DFT results

Q: What does DFT-PBEsol give for neutral interstitial H in lithium iodate (P3) (30-atom supercell, referenced to the pure elements) (remark: doubtful: two programs disagree under PBEsol)?
A: The formation energy is 0.6 eV.

Task: estimate the DFT-r2SCAN result for Sn3Ge3Se3STe2 (Cm) (remark: doubtful: the gap is so narrow that the bands may be crossed or inverted).
Answer: computed energy gap 0.1 eV

Q: What does DFT-PBEsol give for Rb2TiF5 (Immm)?
A: The heat of formation is -3.1 eV per atom.

Q: What does DFT-PBEsol give for the (010) surface of HfZr3S6 (C2/m) (16.0 Å film)?
A: The computed energy gap is 0.0 eV.

Task: estimate the DFT-PBEsol result for SrCaAuAl (Amm2) (remark: without LO-TO splitting).
Answer: highest Γ-point phonon frequency 260 cm-1

Task: estimate the DFT-r2SCAN result for a Ta3W2Mo3(100) slab (Immm) (8.0 Å thin film).
Answer: average nearest-neighbor distance 2.621 Å, film thickness t from the outermost nuclear positions 6.320 Å and shortest interatomic distance 2.439 Å

Q: What does DFT-PBEsol give for Ba2NiF6 (P-3m1)?
A: The mean atomic volume is 14 Å³ per atom.

Q: What does r2SCAN+SOC give for Pb substituting for Cu in CuO (P42/mmc) (25% Pb)?
A: The electronic DOS in a window of about ±0.4 eV centered on the Fermi energy is 0.415 states/eV per atom.

Task: estimate the DFT-r2SCAN result for Sr substituting for Y (next to 12 Y) in CaY3 (P-6m2) (1 in 27).
Answer: energy of substitution 0.9 eV

Q: What does DFT-PBEsol give for Rb2SrSnTe4 (I-42m) (remark: without LO-TO splitting)?
A: The highest Γ-point phonon frequency is 175 cm-1.

Task: estimate the SevenNet-0 (machine-learned potential) result for a Pb4CdS3Se2(11-20) slab (R3m) (4.2 Å thin film).
Answer: surface energy per unit area 0.1 J/m²

Q: What does DFT-r2SCAN give for a substitutional vanadium impurity at the Ge site in thortveitite-type scandium pyrogermanate (C2/m) (1 out of 6) (remark: doubtful)?
A: The computed maximum bandgap in the neighbourhood of the Fermi energy is 2.656 eV.

Task: estimate the DFT (LDA) result for a molybdenum digermanide(0001) slab (P6_222) (9.0 Å thin film).
Answer: work function φ 4.6 eV

Q: What does DFT-PBEsol give for an ordered Mg0.5Zn0.5S0.5Se0.5(11-20) slab (R3m) (6.0 Å thin film)?
A: The E_vac − E_CBM is 3.4 eV.

Task: estimate the r2SCAN+rVV10 result for a 2D sheet of CrSb3S8 (R-3m) (thickness 1 layer).
Answer: electronic DOS in a window of about ±0.2 eV centered on the Fermi energy 0.281 states/eV per atom, spin polarisation of the electronic states near the Fermi level 2.72 % and maximum spin magnetic moment on a single atom 2.560 μB

Q: What does MS-B86bl give for Cu3SbSe4 (Pmn2_1)?
A: The electronic DOS in a window of about ±0.4 eV centered on the Fermi energy is 0.334 states/eV per atom.

Q: What does PET-OMat-S (machine-learned potential) give for Pd2Ag7 (P-31m)?
A: The mean atomic volume is 17 Å³ per atom.

Task: estimate the vdW-DF2 result for Li substituting for Ca in Ba7Ca (Fm-3m) (1 in 4).
Answer: electronic DOS in a window of about ±0.4 eV centered on the Fermi energy 1.343 states/eV per atom

Task: estimate the DFT-r2SCAN result for the neutral Sr vacancy in SrCa2YPt (P4/mmm) (supercell of 30 atoms).
Answer: average nearest-neighbor outward relaxation at the defect site -0.041 Å and largest displacement magnitude among host-lattice atoms 0.211 Å

Task: estimate the DFT-HSE06 result for a chalcopyrite CuBSe2(110) slab (7.4 Å thin film).
Answer: E_vac − E_CBM 3.6 eV

Q: What does DFT-r2SCAN give for MgMn2Rh3 (P4/mmm)?
A: The heat of formation is -0.4 eV per atom.

Task: estimate the DFT-HSE06 result for ordered CdSn0.5Si0.5As2 (I-4).
Answer: unit-cell edge length a 6.021 Å, c 11.50 Å, density ρ 5.348 g/cm3, average nearest-neighbor distance 2.469 Å and shortest interatomic distance 2.364 Å

Q: What does DFT-r2SCAN give for the (100) surface of Ti5Au2Al (I4/mmm) (6.0 Å film)?
A: The surface energy per unit area is 1.8 J/m².

Task: estimate the rVV10 result for InSnSb (P3m1).
Answer: electronic DOS in a window of about ±0.4 eV centered on the Fermi energy 0.404 states/eV per atom

Q: What does DFT-r2SCAN give for CdZn2O3 (I-4m2)?
A: The unit-cell edge length a is 3.315 Å and the c is 14.35 Å.

Task: estimate the DFT-PBEsol result for the (100) surface of Fe5Ir (Cmmm) (4.0 Å film).
Answer: work function φ 4.9 eV

Task: estimate the vdW-DF2 result for a substitutional Sb impurity at the Te site (site 3 of 3) in ordered MoVS2.5Te1.5 (Cm) (1 out of 6).
Answer: electronic DOS in a window of about ±0.4 eV centered on the Fermi energy 0.540 states/eV per atom

Q: What does rev-vdW-DF2 give for a substitutional S impurity at the Se site (site 3 of 4) in TaMo3Se8 (Pmm2) (1 out of 16) (remark: doubtful: it includes the strain energy of another functional's geometry)?
A: The energy of substitution is -0.6 eV.

Task: estimate the DFT-r2SCAN result for the neutral Mo vacancy (site 1 of 3) in Mo3MnGa2C2 (P3m1) (32-atom supercell, referenced to the pure elements).
Answer: formation energy 1.5 eV

Q: What does DFT-r2SCAN give for the neutral O vacancy (site 2 of 2) in Ti2VO6 (P4_2/mnm) (36-atom supercell, referenced to the pure elements) (remark: doubtful: it includes the strain energy of another functional's geometry)?
A: The formation energy is 3.7 eV.

Task: estimate the DFT-HSE06 result for Pt substituting for Co in HfCo2Al5 (I4/mmm) (1 in 8).
Answer: electronic DOS in a window of about ±0.4 eV centered on the Fermi energy 0.250 states/eV per atom

Q: What does DD-RSH-CAM give for ordered BiSb2O4Br0.5Cl0.5 (I4/mmm)?
A: The computed energy gap is 1.8 eV.